Au₄GaSr₂Zn₂ (I4/mmm, No. 139) by r2SCAN => resistivity times mean free path along worst axis 14.1 ×10⁻¹⁶ Ω m²